Simulation summary

Formula & Symmetry & System & Method & Remark & ²⁷Al Fermi contact coupling A$_{iso}$ [MHz] & Axial part b of the aluminum-27 hyperfine interaction (A∥ = A$_{iso}$ + 2b) [MHz] \\
\hline
wurtzite AlN & P63mc & Be on Al's site next to Li on Al's site, charge -1, spin 1, about C1 symmetry, nucleus: Al with 4 N at 1.87 to 1.91 Å, 4.58 Å from the atom with the most spin & HSE06 & the isotropic part lacks core polarization & -13.0 & 0.49 \\